Calculated properties

Crystal  Space group  Functional  Field gradient Vzz (Mo) [×10²¹ V/m²]  Field gradient's asymmetry (Mo)  Quadrupole coupling size (Mo) [MHz]  Highest NQR line (Mo) [MHz]
Rb<sub>2</sub>MoF<sub>7</sub>  #31  r2SCAN+U  21.3  0.37  11.4  3.32